First-principles data

Calculations on the (1 1 0) surface plane of ScAlN2 in Pmc21 with r²SCAN yield an ionization energy of 4.43 eV.
With r²SCAN, we obtain for ThPt2Si2 in P4/nmm a compression modulus of 181 GPa.